First-principles data

ωB97X-D3(BJ) gives the product complex for the gas-phase ligand-exchange reaction InF₃ + SnCl₄ → InClF₂ + SnCl₃F (singlet spin state) an In-F bond length (bond that breaks during the reaction) of 2.12 Å, a Mayer bond order of the reaction's scissile In–F bond of 0.35, a Sn-Cl bond length (bond that breaks during the reaction) of 4.85 Å, a Mayer bond order of the reaction's scissile Sn–Cl bond of 0.00, a r(In–Cl) for the bond made in the reaction of 2.26 Å and a Mayer bond order of the In–Cl bond formed in the reaction of 1.11.
ωB97X-D3(BJ) predicts that the pre-reactive complex for the protonolysis reaction InF₃ + HBr → InBrF₂ + HF in the gas phase (singlet spin state) has an In-F bond length (bond that breaks during the reaction) of 1.96 Å, a Mayer bond order of the reaction's scissile In–F bond of 0.79, a H-Br bond length (bond that breaks during the reaction) of 1.43 Å, a Mayer bond order of the reaction's scissile H–Br bond of 0.93, a r(In–Br) for the bond made in the reaction of 2.77 Å and a Mayer bond order of the In–Br bond formed in the reaction of 0.35.